Calculated properties

When ordered Ge₀.₉Si₀.₁ (No. 160) ((10-10) biaxial strain, ε = +1.5%) is calculated with Tersoff (force field), the total energy per atom referenced to zero strain is 5.425 meV per atom and the average in-plane stress (σ_xx + σ_yy)/2 (tensile > 0) is 2.529 GPa.